r2SCAN+rVV10 gives Ta2W2Se7Te (Pm) a density of states within about 0.4 eV of the Fermi level of 0.419 states/eV per atom.
rMS-RPBEl predicts that AlZr$_{5}$ (P$\bar{6}$2m) has a formation energy of -0.14 eV/atom.
PBEsol predicts that a neutral Ca antisite on the Ga site in Ga$_{2}$Au$_{6}$Ca (P$\bar{3}$1m) (27-atom supercell) has a density of states within about 0.4 eV of the Fermi level of 0.347 states/eV per atom.
LDA gives CsRbCd$_2$Sb$_2$ (No. 99) a density of states within about 0.4 eV of the Fermi level of 0.132 states/eV per atom.